First-principles data

- alpha-cristobalite SiO2 (101) surface, single silanol coverage 4.9 /nm², reaction O-Mn(EtCp)* + N2H4 → O-Mn(NHNH2)* + EtCpH (co-reactant's ligand exchange; following O-H* + Mn(EtCp)2 → O-Mn(EtCp)* + EtCpH; the grafted Mn is bonded to one O and one OH of the surface), surface supercell of 1.63 nm²: HSE06-D3(BJ)//r2SCAN+rVV10 (remark: not checked against measurements) adsorption energy before reaction (negative if bound) -0.90 eV, reaction energy from separated reactants to separated products 0.87 eV, reaction energy ΔE, separated reactants → adsorbed products (before desorption) -0.04 eV, energy required to desorb the gaseous product 0.90 eV
- AlN, Ir_Al, orientation-averaged, defect charge -1, spin moment 3 μ_B, concentration 1·10²⁰ cm⁻³, neglecting scattering by free electrons and holes: HSE06 (partly with r2SCAN force constants) + T-matrix and Boltzmann transport (remark: the same calculation in r2SCAN missed its lab check on dopants that give free carriers; the defect's scattering is probably a little low; leaves out scattering by the defect's spin or reorientation) lattice thermal conductivity κ_L at room temperature for a boundary mean free path of 20 nm 28.7 W m⁻¹ K⁻¹, lattice thermal conductivity κ_L at room temperature for a boundary mean free path of 100 nm 59.6 W m⁻¹ K⁻¹, lattice thermal conductivity κ_L at room temperature for a boundary mean free path of 1000 nm 90.1 W m⁻¹ K⁻¹
- fluorinated (-111) surface of monoclinic HfO2 with 18.3 fluorine atoms per square nanometer, one impact of a neutral 50 eV Ar atom, incident along the normal, aimed at a point 0.1 Å from the middle of the widest gap between the top atoms, on a line that passes 1.73 Å from F 1.0 Å above the top and 1.85 Å from F 0.3 Å above the top, slab at 0 K: RPBE on r2SCAN geometries (remark: not checked against measurements; one trajectory, not a mean) residual energy change ΔE (relaxed slab and departed species at rest minus unperturbed slab and free projectile) 0.94 eV
- bare Ir(111) surface, band of the Al-Cl stretch of Cl bonded to Al and Ir (one mode per cell) at the reacting site after the step AlCl3 → AlCl2* + Cl*, simulation cell of 1.0 nm²: rev-vdW-DF2 (remark: such values missed their lab check in r2SCAN+rVV10; the product may have lower forms) harmonic wavenumber 368 cm-1
- reaction Cu(P(CH3)3)(acac)* → Cu(P(CH3)3)* + acac* on Al-terminated θ-CuAl2(001) precovered with 10.9 Al per nm², 1.83 nm² cell, acac: acetylacetonate: r2SCAN+rVV10//rev-vdW-DF2 (remark: the same calculation in rev-vdW-DF2 missed its lab check on clean surfaces' barriers; the saddle has no imaginary mode on a rigid slab; an earlier saddle may be higher) E_a,app (from the gas-phase reactant) -3.38 eV
- 4H-SiC in P63mc, Be on Si's site next to interstitial H, in its lowest form at each charge: DFT-r2SCAN (remark: its two charges lie on unlike sites or axes; not checked against measurements) transition level ε(1-/0) measured from the VBM 0.19 eV, ∂(ε(0/-1) − E_VBM)/∂P 1 meV/GPa, pressure coefficient of E_C − ε(0/-1) 2 meV/GPa
- HfSiO4 in I41/amd, F_O-Vac_Hf, q = -3: DFT-r2SCAN mean Bader charge on 2 O atoms at 3.3 Å from the defect centre -1.49 e, atoms-in-molecules (AIM) charge of one silicon atom 3.4 Å from the defect's center 3.19 e, mean Bader charge on 3 O atoms at 3.4 Å from the defect centre -1.48 e, atoms-in-molecules (AIM) charge of one oxygen atom 3.5 Å from the defect's center -1.49 e
- wz-GaN:Ca,Hf with 8.33% Ca and 8.33% Hf as percentages of all cation sites, (0001) thin film, -2% epitaxial strain, one Ga40Ca4Hf4N48 SQS supercell, lowest unconstrained path found for ferroelectric switching of 48 f.u.: DFT-PBEsol (remark: not checked against measurements) energy barrier for polarization reversal 102.5 meV per formula unit
- bare Cu(111) surface, one impact of a neutral 25 eV Xe atom, θ = 0° from the surface normal, impact parameters b_1 = 0.71 Å and b_2 = 1.90 Å (both top-layer Cu), T_slab = 0 K, depth = 0 at the topmost host atom, negative above: r2SCAN molecular dynamics (remark: one trajectory, not a mean) rise in potential energy 60 fs into the simulation 7.94 eV, rise in potential energy 100.9 fs into the simulation 14.54 eV, rise in potential energy 230.2 fs into the simulation 11.01 eV, rise in potential energy 334.4 fs into the simulation 5.21 eV, rise in potential energy 391.3 fs into the simulation 5.61 eV, rise in potential energy 478.9 fs into the simulation 5.44 eV
- Al2Sc in Fd-3m, freestanding 0.69 nm thick membrane with (100) surface orientation, made, 7 atomic planes thick, aluminum outermost on each side: RPBE on rescaled r2SCAN geometries (remark: this method missed its lab check on elements' work functions; the relaxation wasn't fully converged) work function 4.16 eV
- alpha-Al2O3, Na_Al, spin state with total moment 2 μB for defect charge +2 and 3 μB for defect charge +1, metastable form of the defect at charge +1: HISS + one-dimensional multiphonon theory with HSE06 coupling (remark: the spin is unsure; a lower electronic state was found; the carrier changes its orbital on the way; from an extrapolated curve; other routes probably dominate; such values missed their lab check badly, and real capture can be far faster) σ_n(T = 300 K) for direct multiphonon capture of an electron at a defect of charge +2 4.4e-17 cm²
- amorphous Al2O3 between TiN(001) electrodes with 5.2 more O per nm², N atom (bonded to 5 Ti at 2.04 to 2.20 Å; 2.3 Å from the defect's centre; in the electrode's outer plane) at Si on Al's site (2.2 Å into the amorphous Al2O3 from the electrode's outer plane) in a stack: DFT-r2SCAN (remark: one small model of the interface; the stack has a lower, rebuilt form) ground-state QTAIM charge of N -1.75 e
- dissociation of adsorbed (CH3)2NNH2 into adsorbed N(CH3)2 and NH2 on Rh(111) with 1.9 ethylcyclopentadienyl (EtCp) per nm² already adsorbed, A = 1.57 nm²: RPBE//rev-vdW-DF2 (remark: the clean surface's cell may differ in width) ΔE_TS relative to the clean surface (gas-phase reference for both) 0.34 eV
- Al diffusion along the coincidence-site-lattice interface between Mo(110) and Ta-terminated WC-structured TaN(0001), domain-matched at 15:14 surface unit cells, 0.4° twist, TaN carrying strains of 1.4% and -0.7%: DFT-PBEsol (remark: the same calculation in r2SCAN missed its lab check; an idealized interface) energy difference between substitutional Al and the most stable state of Al there 0.00 eV, relative stability of the Al_Mo–V_Mo pair (energy above the most stable Al state there) 2.73 eV
- cubic Y2O3, Co_i: DD-RSH-CAM (remark: a lower state may be missing; less sure for a partly filled d or f shell; the host's gap may be too wide; this method missed its lab check) transition level ε(2+/3+) measured from the VBM 1.35 eV, transition level ε(2+/3+) measured down from the CBM 5.73 eV, transition level ε(1+/2+) measured from the VBM 4.89 eV, transition level ε(1+/2+) measured down from the CBM 2.19 eV
- Si dangling bond back-bonded to three Si atoms near the SiO2/Si(001) interface (model 3), 0.8 Å into the Si from interface 2, total charge 0, reaction: Si• + HF → Si-F + H: r2SCAN+rVV10 (remark: one path at one site in one model; not checked against measurements) reaction energy from isolated reactants to isolated products 0.27 eV